First-principles data

r2SCAN run on low-density a-InGaZnO4 (ρ = 5.24 g/cm³), O atom (neighbours Ga at 1.88 Å (which has 3 O), Ga at 1.88 Å (4 O), Zn at 2.08 Å (4 O), Zn at 2.34 Å (4 O); 2.84 Å from the defect) at an O vacancy holding one H (charge +1; as H on metal; the missing O was bonded to 1 In, 1 Ga and 1 Zn; nearest metals Ga at 1.5 Å, Zn at 2.4 Å, In at 3.3 Å, Zn at 3.4 Å and Zn at 3.4 Å) (remark: such values missed their lab check; a learned potential made the glass) finished: electric quadrupole coupling constant C_Q of the O-17 nucleus = 3.97 MHz, electric-field-gradient (EFG) asymmetry η = 0.57
LAK on r²SCAN geometries run on amorphous In-Ga-Zn-O (In:Ga:Zn = 1:1:4), O atom (bonded to 1 In, 1 Ga and 1 Zn; 1.61 Å from the defect) at interstitial H (charge -1; as a hydroxyl; nearest metals Ga at 2.5 Å, In at 2.5 Å, In at 2.6 Å, In at 2.7 Å and Zn at 2.8 Å) (remark: such values missed their lab check; a learned potential made the glass; it may ionize in a larger cell; metals trap two of the electrons, and in HSE06 such forms are almost never as stable as charge +1; includes a lasting rearrangement of the glass) finished: electric quadrupole coupling constant C_Q of the O-17 nucleus = 2.35 MHz
r²SCAN with semicore states run on amorphous In-Ga-Zn-O (In:Ga:Zn = 3:2:1), O atom (bonded to 2 In, 1 Ga and 1 Zn at 1.78 to 2.47 Å), melt-quench model no. 2, without defects (remark: such values missed their lab check; a learned potential made the glass) finished: electric quadrupole coupling constant C_Q of the O-17 nucleus = 4.41 MHz
LAK on r²SCAN geometries run on amorphous In-Ga-Zn-O (In:Ga:Zn = 1:3:6), O atom (bonded to 2 Ga and 1 Zn; 3.00 Å from the defect) at an O vacancy (charge 0; the missing O was bonded to 1 Ga and 3 Zn; nearest metals Zn at 2.1 Å, Zn at 2.1 Å, Zn at 2.5 Å, Ga at 2.6 Å and Ga at 3.1 Å) (remark: such values missed their lab check; a learned potential made the glass) finished: electric quadrupole coupling constant C_Q of the O-17 nucleus = 4.84 MHz
HSE06 on r²SCAN geometries run on amorphous In-Ga oxide (In:Ga = 3:1), O atom (bonded to 1 In and 2 Ga; 2.87 Å from the defect) at interstitial H (charge -1; as H on metal; nearest metals In at 1.8 Å, In at 2.0 Å, Ga at 2.4 Å, In at 2.9 Å and In at 3.5 Å) (remark: such values missed their lab check; a learned potential made the glass; usually not the lowest form at this charge; includes a lasting rearrangement of the glass) finished: electric quadrupole coupling constant C_Q of the O-17 nucleus = 4.51 MHz
LAK on r²SCAN geometries run on amorphous In-Ga oxide (In:Ga = 1:2), O atom (bonded to 1 In and 3 Ga; to 1 In and 2 Ga without the defect; 2.47 Å from the defect) at interstitial H (charge -1; as H on metal; nearest metals In at 1.9 Å, In at 1.9 Å, Ga at 2.7 Å, Ga at 2.8 Å and Ga at 3.3 Å) (remark: such values missed their lab check; a learned potential made the glass; usually not the lowest form at this charge) finished: electric quadrupole coupling constant C_Q of the O-17 nucleus = 2.54 MHz
HSE06 on r²SCAN geometries run on amorphous gallium zinc oxide with an atomic Ga:Zn ratio of 1:5, O atom (bonded to 4 Zn; 3.46 Å from the defect) at an O vacancy holding two H (charge +2; as one H on metal and a hydroxyl; the missing O was bonded to 4 Zn; nearest metals Zn at 2.1 Å, Zn at 2.2 Å, Zn at 2.3 Å, Zn at 2.8 Å and Zn at 3.7 Å) (remark: such values missed their lab check; a learned potential made the glass) finished: electric quadrupole coupling constant C_Q of the O-17 nucleus = 1.87 MHz
HSE06 on r²SCAN geometries run on amorphous In-Ga-Zn-O (In:Ga:Zn = 1:1:2), O atom (bonded to 2 In and 2 Zn; 2.55 Å from the defect) at interstitial H (charge -1; as a hydroxyl; nearest metals Zn at 2.3 Å, Zn at 2.5 Å, Zn at 2.6 Å, In at 2.9 Å and Zn at 2.9 Å) (remark: such values missed their lab check; a learned potential made the glass; it may ionize in a larger cell; metals trap two of the electrons, and in HSE06 such forms are almost never as stable as charge +1; includes a lasting rearrangement of the glass) finished: electric quadrupole coupling constant C_Q of the O-17 nucleus = -3.16 MHz
HSE06 on r²SCAN geometries run on amorphous In-Ga-Zn-O (In:Ga:Zn = 4:2:3), O atom (bonded to 2 In and 2 Zn; to 3 In and 1 Zn without the defect; 2.19 Å from the defect) at an O vacancy (charge +2; the missing O was bonded to 1 In, 1 Ga and 1 Zn; nearest metals Zn at 2.2 Å, In at 2.2 Å, Ga at 2.3 Å, Zn at 3.3 Å and In at 3.4 Å) (remark: such values missed their lab check; a learned potential made the glass) finished: electric quadrupole coupling constant C_Q of the O-17 nucleus = -3.56 MHz
HSE06 on r²SCAN geometries run on amorphous indium zinc oxide with an atomic In:Zn ratio of 1:2, O atom (bonded to 2 In and 2 Zn; 2.96 Å from the defect) at interstitial H (charge -1; as a hydroxyl; nearest metals Zn at 2.3 Å, Zn at 2.4 Å, Zn at 2.5 Å, In at 2.8 Å and Zn at 3.0 Å) (remark: such values missed their lab check; a learned potential made the glass; metals trap two of the electrons, and in HSE06 such forms are almost never as stable as charge +1) finished: electric quadrupole coupling constant C_Q of the O-17 nucleus = 3.46 MHz
LAK on r²SCAN geometries run on amorphous In-Ga oxide (In:Ga = 2:1), O atom (bonded to 2 In and 1 Ga at 1.85 to 2.25 Å), defect-free, quenched sample 2 (remark: such values missed their lab check; a learned potential made the glass) finished: electric quadrupole coupling constant C_Q of the O-17 nucleus = -2.38 MHz
LAK on r²SCAN geometries run on amorphous In-Ga-Zn-O (In:Ga:Zn = 2:2:1), O atom (bonded to 1 In, 1 Ga and 1 Zn; 3.74 Å from the defect) at interstitial H (charge -1; as a hydroxyl; nearest metals Ga at 2.3 Å, In at 2.7 Å, Ga at 2.9 Å, In at 2.9 Å and Ga at 2.9 Å) (remark: such values missed their lab check; a learned potential made the glass; metals trap two of the electrons, and in HSE06 such forms are almost never as stable as charge +1) finished: electric quadrupole coupling constant C_Q of the O-17 nucleus = 5.03 MHz
LAK on r²SCAN geometries run on amorphous In-Ga-Zn oxide (In:Ga:Zn = 1:3:2), O atom (bonded to 2 Ga and 1 Zn; 3.01 Å from the defect) at an O vacancy holding one H (charge -1; as H on metal; the missing O was bonded to 1 In, 1 Ga and 1 Zn; nearest metals Zn at 1.8 Å, In at 2.3 Å, Ga at 2.8 Å, Zn at 3.2 Å and Ga at 3.5 Å) (remark: such values missed their lab check; a learned potential made the glass; metals trap two of the electrons, and in HSE06 such forms are almost never as stable as charge +1; includes a lasting rearrangement of the glass) finished: electric quadrupole coupling constant C_Q of the O-17 nucleus = 5.09 MHz
HSE06 on r²SCAN geometries run on amorphous In-Ga-Zn-O (In:Ga:Zn = 1:4:1), O atom (neighbours Ga at 1.84 Å (which has 4 O), Ga at 1.90 Å (5 O), Ga at 1.91 Å (3 O); 2.96 Å from the defect) at an O vacancy (charge 0; the missing O was bonded to 1 In and 2 Ga; nearest metals Ga at 1.3 Å, Ga at 1.7 Å, In at 2.5 Å, Ga at 3.1 Å and Ga at 3.4 Å) (remark: such values missed their lab check; a learned potential made the glass; the sign means little, as η is near 1) finished: electric quadrupole coupling constant C_Q of the O-17 nucleus = 5.58 MHz, electric-field-gradient (EFG) asymmetry η = 0.85
r2SCAN run on amorphous In-Ga-Zn-O (In:Ga:Zn = 5:1:3), O atom (bonded to 3 In and 1 Zn; 2.72 Å from the defect) at an O vacancy (charge 0; the missing O was bonded to 2 In, 1 Ga and 1 Zn; nearest metals In at 1.6 Å, In at 2.0 Å, Zn at 2.5 Å, Ga at 2.8 Å and Zn at 3.6 Å) (remark: such values missed their lab check; a learned potential made the glass) finished: electric quadrupole coupling constant C_Q of the O-17 nucleus = -2.33 MHz, electric-field-gradient (EFG) asymmetry η = 0.59
LAK on r²SCAN geometries run on amorphous In-Ga-Zn oxide (In:Ga:Zn = 2:1:1), O atom (bonded to 2 In and 1 Ga; 1.69 Å from the defect) at interstitial H (charge -1; as a hydroxyl; nearest metals Zn at 2.5 Å, Zn at 2.6 Å, In at 2.6 Å, In at 2.8 Å and Ga at 2.8 Å) (remark: such values missed their lab check; a learned potential made the glass; metals trap two of the electrons, and in HSE06 such forms are almost never as stable as charge +1; includes a lasting rearrangement of the glass) finished: electric quadrupole coupling constant C_Q of the O-17 nucleus = 2.41 MHz
r2SCAN run on amorphous Ga-Zn oxide (Ga:Zn = 5:1), O atom (bonded to 3 Ga; to 3 Ga and 1 Zn without the defect; 2.75 Å from the defect) at an O vacancy holding one H (charge -1; as H on metal; the missing O was bonded to 3 Ga; nearest metals Ga at 1.6 Å, Ga at 1.8 Å, Ga at 2.1 Å, Ga at 3.4 Å and Ga at 3.4 Å) (remark: such values missed their lab check; a learned potential made the glass; metals trap two of the electrons, and in HSE06 such forms are almost never as stable as charge +1) finished: electric quadrupole coupling constant C_Q of the O-17 nucleus = 3.32 MHz, electric-field-gradient (EFG) asymmetry η = 0.59
HSE06 on r²SCAN geometries run on amorphous In-Ga-Zn-O (In:Ga:Zn = 10:1:1), O atom (neighbours In at 2.03 Å (which has 4 O), In at 2.15 Å (5 O), In at 2.36 Å (6 O); 1.37 Å from the defect) at an O vacancy (charge +2; the missing O was bonded to 3 In; nearest metals In at 2.1 Å, In at 2.3 Å, In at 2.5 Å, In at 2.9 Å and In at 3.4 Å) (remark: such values missed their lab check; a learned potential made the glass) finished: electric quadrupole coupling constant C_Q of the O-17 nucleus = -3.19 MHz, electric-field-gradient (EFG) asymmetry η = 0.70
HSE06 on r²SCAN geometries run on amorphous Ga-Zn oxide (Ga:Zn = 2:1), O atom (bonded to 3 Ga; 2.68 Å from the defect) at interstitial H (charge -1; as H on metal; nearest metals Ga at 1.7 Å, Ga at 1.8 Å, Ga at 3.2 Å, Ga at 3.3 Å and Ga at 3.6 Å) (remark: such values missed their lab check; a learned potential made the glass; usually not the lowest form at this charge; includes a lasting rearrangement of the glass) finished: electric quadrupole coupling constant C_Q of the O-17 nucleus = 6.09 MHz
LAK on r²SCAN geometries run on amorphous In-Ga-Zn-O (In:Ga:Zn = 5:1:6), O atom (bonded to 4 Zn at 1.91 to 2.11 Å), melt-quench model no. 4, without defects (remark: such values missed their lab check; a learned potential made the glass) finished: electric quadrupole coupling constant C_Q of the O-17 nucleus = -1.84 MHz
r2SCAN run on amorphous gallium zinc oxide with an atomic Ga:Zn ratio of 1:2, O atom (bonded to 2 Ga and 1 Zn; 2.88 Å from the defect) at interstitial H (charge -1; as a hydroxyl; nearest metals Zn at 2.4 Å, Ga at 2.5 Å, Zn at 2.5 Å, Zn at 2.5 Å and Ga at 3.0 Å) (remark: such values missed their lab check; a learned potential made the glass; metals trap two of the electrons, and in HSE06 such forms are almost never as stable as charge +1) finished: electric quadrupole coupling constant C_Q of the O-17 nucleus = 5.10 MHz, electric-field-gradient (EFG) asymmetry η = 0.80
r2SCAN run on amorphous In2O3, O atom (bonded to 3 In at 2.09 to 2.22 Å), defect-free, quenched sample 1 (remark: such values missed their lab check; a learned potential made the glass) finished: electric quadrupole coupling constant C_Q of the O-17 nucleus = -2.99 MHz, electric-field-gradient (EFG) asymmetry η = 0.27
LAK on r²SCAN geometries run on amorphous In-Ga-Zn-O (In:Ga:Zn = 2:1:2), O atom (neighbours Ga at 1.83 Å (which has 4 O), Ga at 1.86 Å (5 O), Zn at 2.11 Å (5 O); 3.39 Å from the defect) at an O vacancy (charge 0; the missing O was bonded to 2 In and 2 Zn; nearest metals In at 2.0 Å, In at 2.2 Å, Zn at 2.6 Å, Zn at 3.1 Å and In at 3.7 Å) (remark: such values missed their lab check; a learned potential made the glass; it may ionize in a larger cell) finished: electric quadrupole coupling constant C_Q of the O-17 nucleus = 3.46 MHz, electric-field-gradient (EFG) asymmetry η = 0.32
LAK on r²SCAN geometries run on amorphous indium zinc oxide with an atomic In:Zn ratio of 5:1, O atom (bonded to 3 In; to 4 In without the defect; 3.75 Å from the defect) at an O vacancy (charge +2; the missing O was bonded to 3 In and 1 Zn; nearest metals Zn at 2.5 Å, In at 2.6 Å, In at 2.7 Å, In at 2.7 Å and In at 3.0 Å) (remark: such values missed their lab check; a learned potential made the glass) finished: electric quadrupole coupling constant C_Q of the O-17 nucleus = 4.06 MHz
HSE06 on r²SCAN geometries run on amorphous Ga2O3, O atom (bonded to 3 Ga; 3.70 Å from the defect) at an O vacancy holding two H (charge +2; as one H on metal and a hydroxyl; the missing O was bonded to 3 Ga; nearest metals Ga at 1.8 Å, Ga at 1.9 Å, Ga at 2.4 Å, Ga at 3.1 Å and Ga at 3.5 Å) (remark: such values missed their lab check; a learned potential made the glass) finished: electric quadrupole coupling constant C_Q of the O-17 nucleus = 5.12 MHz
r2SCAN run on amorphous indium zinc oxide with an atomic In:Zn ratio of 1:3, O atom (bonded to 2 In and 2 Zn; 3.16 Å from the defect) at an O vacancy holding one H (charge +1; as H on metal; the missing O was bonded to 1 In and 3 Zn; nearest metals Zn at 1.9 Å, Zn at 1.9 Å, Zn at 2.5 Å, In at 2.7 Å and In at 3.3 Å) (remark: such values missed their lab check; a learned potential made the glass; the structure isn't a minimum in HSE06; the sign means little, as η is near 1) finished: electric quadrupole coupling constant C_Q of the O-17 nucleus = 1.66 MHz, electric-field-gradient (EFG) asymmetry η = 0.98
LAK on r²SCAN geometries run on amorphous In-Ga oxide (In:Ga = 1:5), O atom (bonded to 3 Ga; 3.94 Å from the defect) at interstitial H (charge +1; as a hydroxyl; nearest metals Ga at 2.4 Å, Ga at 2.5 Å, In at 2.5 Å, Ga at 2.8 Å and Ga at 2.9 Å) (remark: such values missed their lab check; a learned potential made the glass) finished: electric quadrupole coupling constant C_Q of the O-17 nucleus = 5.83 MHz
HSE06 on r²SCAN geometries run on amorphous In-Ga-Zn-O (In:Ga:Zn = 4:1:1), O atom (bonded to 2 In and 1 Ga; 3.27 Å from the defect) at an O vacancy holding one H (charge +1; as H on metal; the missing O was bonded to 3 In and 1 Ga; nearest metals In at 2.2 Å, In at 2.3 Å, Zn at 2.8 Å, In at 2.8 Å and Ga at 3.3 Å) (remark: such values missed their lab check; a learned potential made the glass; the sign means little, as η is near 1) finished: electric quadrupole coupling constant C_Q of the O-17 nucleus = 2.96 MHz